[DFT (r2SCAN)] gallium monophosphide, gallium-site calcium (Ca_{Ga}): Bader charge of the Ca atom in charge state 0 = 1.40 e, Bader charge of the Ca atom in charge state -1 = 1.37 e
[DFT (r2SCAN)] monoclinic gallium sesquioxide, gallium-site calcium (Ca_{Ga}), on the 4i site with 6 O neighbours at a mean 2.00 Å: Bader charge of the Ca atom in charge state +1 = 1.57 e